Simulation summary

Within r2SCAN+rVV10, the (0 0 1) surface of In4SbSe3 (I4/mmm) is found to have a surface energy per unit area of 0.44 J/m².
Within r2SCAN, the (112) surface of Sc4HfN5 (I4/mmm) is found to have a surface energy per unit area of 1.84 J/m².